DFT results

We ran DFT (r2SCAN) on Sc4SnCBi in Cmcm, no. 63 and found that its n(C 2p) per atom summed over filled states is 3.5, its occupied C 2p band center relative to the Fermi level is -3.19 eV, its n(Bi 6s) per atom summed over filled states is 1.7, its occupied Bi 6s band center relative to the Fermi level is -11.77 eV, its n(Bi 6p) per atom summed over filled states is 4.0 and its occupied Bi 6p band center relative to the Fermi level is -3.29 eV.
We ran DFT (r2SCAN) on Y4AlSeS2 in P2/m and found that its n(Y 4d) per atom summed over filled states is 2.1, its occupied Y 4d band center relative to the Fermi level is -3.17 eV, its n(Al 3p) per atom summed over filled states is 2.4, its occupied Al 3p band center relative to the Fermi level is -1.27 eV, its n(Se 4p) per atom summed over filled states is 4.6 and its occupied Se 4p band center relative to the Fermi level is -4.72 eV.
We ran r2SCAN+rVV10 on C3H4AgN3 in Pna2_1, no. 33 and found that its n(Ag 4d) per atom summed over filled states is 9.8, its silver 4d band centre (filled states only, valence band top at zero) is -1.61 eV, its n(C 2p) per atom summed over filled states is 2.6, its carbon 2p band centre (filled states only, valence band top at zero) is -5.47 eV, its n(N 2p) per atom summed over filled states is 3.6 and its nitrogen 2p band centre (filled states only, valence band top at zero) is -4.35 eV.
We ran r2SCAN+U on BaFe2O(BO3)2 in R32 and found that its n(Ba 5p) per atom summed over filled states is 5.9, its barium 5p band centre (filled states only, valence band top at zero) is -10.40 eV, its n(Fe 3d) per atom summed over filled states is 5.7, its iron 3d band centre (filled states only, valence band top at zero) is -4.74 eV, its n(B 2p) per atom summed over filled states is 1.0 and its boron 2p band centre (filled states only, valence band top at zero) is -4.30 eV.
We ran r2SCAN+rVV10 on Ba2MgP2 in Ibam, no. 72 and found that its n(Ba 5p) per atom summed over filled states is 6.0, its barium 5p band centre (filled states only, valence band top at zero) is -13.29 eV, its n(P 3p) per atom summed over filled states is 5.0 and its phosphorus 3p band centre (filled states only, valence band top at zero) is -1.43 eV.
We ran r2SCAN+rVV10 on BiRhS2 in P3m1, no. 156 and found that its n(Bi 6s) per atom summed over filled states is 1.9, its occupied Bi 6s band center relative to the Fermi level is -10.85 eV, its n(Bi 6p) per atom summed over filled states is 2.7, its occupied Bi 6p band center relative to the Fermi level is -3.02 eV, its n(Rh 4d) per atom summed over filled states is 7.8 and its occupied Rh 4d band center relative to the Fermi level is -3.09 eV.
When CoRuIr2O8 in Cmmm, no. 65 is calculated with r2SCAN+U, the n(Co 3d) per atom summed over filled states is 7.1, the occupied Co 3d band center relative to the Fermi level is -3.25 eV, the n(Ru 4d) per atom summed over filled states is 5.8, the occupied Ru 4d band center relative to the Fermi level is -3.80 eV, the n(Ir 5d) per atom summed over filled states is 6.5 and the occupied Ir 5d band center relative to the Fermi level is -4.15 eV.
When LaSi2 in C2/m, no. 12 is calculated with DFT (r2SCAN), the n(La 5d) per atom summed over filled states is 2.3, the occupied La 5d band center relative to the Fermi level is -2.40 eV, the n(La 4f) per atom summed over filled states is 0.2, the occupied La 4f band center relative to the Fermi level is -2.09 eV, the n(Si 3p) per atom summed over filled states is 2.7 and the occupied Si 3p band center relative to the Fermi level is -3.68 eV.
When La4As2S9 in Pbcn is calculated with r2SCAN+rVV10, the n(S 3p) per atom summed over filled states is 4.6 and the sulfur 3p band centre (filled states only, valence band top at zero) is -1.95 eV.
We ran DFT (r2SCAN) on Sr3Ga2P4 in C2/c, no. 15 and found that its n(Ga 4s) per atom summed over filled states is 1.0, its gallium 4s band centre (filled states only, valence band top at zero) is -7.37 eV, its n(Ga 4p) per atom summed over filled states is 2.0, its n(P 3p) per atom summed over filled states is 4.4 and its phosphorus 3p band centre (filled states only, valence band top at zero) is -2.04 eV.
When Rb4U3PuTe8 in R-3m, no. 166 is calculated with r2SCAN+rVV10, the n(Rb 4p) per atom summed over filled states is 6.0, the occupied Rb 4p band center relative to the Fermi level is -12.30 eV, the n(U 6d) per atom summed over filled states is 2.0, the n(U 5f) per atom summed over filled states is 3.2, the occupied U 5f band center relative to the Fermi level is -0.56 eV and the n(Pu 6d) per atom summed over filled states is 2.0.
We ran DFT (r2SCAN) on Ba2PdAu3Sn4 in P-4m2, no. 115 and found that its n(Ba 5p) per atom summed over filled states is 6.0, its occupied Ba 5p band center relative to the Fermi level is -13.68 eV, its n(Pd 4d) per atom summed over filled states is 9.4, its occupied Pd 4d band center relative to the Fermi level is -2.90 eV, its n(Au 5d) per atom summed over filled states is 9.7 and its occupied Au 5d band center relative to the Fermi level is -4.93 eV.
We ran DFT (r2SCAN) on MgNiPt6 in P4/mmm, no. 123 and found that its n(Ni 3d) per atom summed over filled states is 8.7, its occupied Ni 3d band center relative to the Fermi level is -2.05 eV, its n(Pt 5d) per atom summed over filled states is 9.0 and its occupied Pt 5d band center relative to the Fermi level is -3.49 eV.
We ran r2SCAN+U on AgCuPuO5 in C2/c, no. 15 and found that its n(Pu 5f) per atom summed over filled states is 4.8, its plutonium 5f band centre (filled states only, valence band top at zero) is -2.49 eV, its n(O 2p) per atom summed over filled states is 4.6 and its oxygen 2p band centre (filled states only, valence band top at zero) is -3.35 eV.
We ran DFT (r2SCAN) on Lu6Ge4O17 in P2/c, no. 13 and found that its n(Ge 4p) per atom summed over filled states is 1.0, its germanium 4p band centre (filled states only, valence band top at zero) is -4.12 eV, its n(O 2p) per atom summed over filled states is 5.0 and its oxygen 2p band centre (filled states only, valence band top at zero) is -2.30 eV.
We ran r2SCAN+U on HgCdNiF6 in P-31c, no. 163 and found that its n(F 2p) per atom summed over filled states is 5.7 and its fluorine 2p band centre (filled states only, valence band top at zero) is -2.68 eV.
When Hf2Ga2Al in Fdd2, no. 43 is calculated with DFT (r2SCAN), the n(Al 3p) per atom summed over filled states is 2.1 and the occupied Al 3p band center relative to the Fermi level is -3.67 eV.
When 4H-BaMnO3 is calculated with r2SCAN+U, the n(Ba 5p) per atom summed over filled states is 5.9, the barium 5p band centre (filled states only, valence band top at zero) is -10.21 eV, the n(Mn 3d) per atom summed over filled states is 4.8, the manganese 3d band centre (filled states only, valence band top at zero) is -3.73 eV, the n(O 2p) per atom summed over filled states is 5.1 and the oxygen 2p band centre (filled states only, valence band top at zero) is -2.18 eV.
We ran DFT (r2SCAN) on GdCuW2O8 in P-1, no. 2 and found that its n(W 5d) per atom summed over filled states is 3.1, its tungsten 5d band centre (filled states only, valence band top at zero) is -6.17 eV, its n(O 2p) per atom summed over filled states is 4.8 and its oxygen 2p band centre (filled states only, valence band top at zero) is -4.58 eV.
When GaSn3 in Cmcm, no. 63 is calculated with DFT (r2SCAN), the n(Ga 4s) per atom summed over filled states is 1.3, the occupied Ga 4s band center relative to the Fermi level is -5.61 eV, the n(Ga 4p) per atom summed over filled states is 1.9, the occupied Ga 4p band center relative to the Fermi level is -4.19 eV, the n(Sn 5s) per atom summed over filled states is 1.6 and the occupied Sn 5s band center relative to the Fermi level is -6.61 eV.
We ran DFT (r2SCAN) on La2RuPt3Ga4 in P-4m2, no. 115 and found that its n(Pt 5d) per atom summed over filled states is 8.9, its occupied Pt 5d band center relative to the Fermi level is -3.68 eV, its n(Ga 4s) per atom summed over filled states is 1.1, its occupied Ga 4s band center relative to the Fermi level is -6.82 eV, its n(Ga 4p) per atom summed over filled states is 2.1 and its occupied Ga 4p band center relative to the Fermi level is -3.16 eV.
We ran DFT (r2SCAN) on Sc2PtAl3 in P6_3/mmc, no. 194 and found that its n(Sc 3d) per atom summed over filled states is 1.8, its occupied Sc 3d band center relative to the Fermi level is -1.81 eV, its n(Pt 5d) per atom summed over filled states is 9.0, its occupied Pt 5d band center relative to the Fermi level is -4.28 eV, its n(Al 3p) per atom summed over filled states is 2.5 and its occupied Al 3p band center relative to the Fermi level is -3.51 eV.
We ran r2SCAN+rVV10 on C18H30CoN8O10 in P-1, no. 2 and found that its n(N 2p) per atom summed over filled states is 3.5, its nitrogen 2p band centre (filled states only, valence band top at zero) is -5.77 eV, its n(H 1s) per atom summed over filled states is 0.5 and its hydrogen 1s band centre (filled states only, valence band top at zero) is -7.17 eV.
When C2H6CsNO4S2 in P2_1/c, no. 14 is calculated with r2SCAN+rVV10, the n(N 2p) per atom summed over filled states is 4.2, the nitrogen 2p band centre (filled states only, valence band top at zero) is -2.12 eV, the n(H 1s) per atom summed over filled states is 0.6, the hydrogen 1s band centre (filled states only, valence band top at zero) is -4.62 eV, the n(S 3p) per atom summed over filled states is 1.5 and the sulfur 3p band centre (filled states only, valence band top at zero) is -6.03 eV.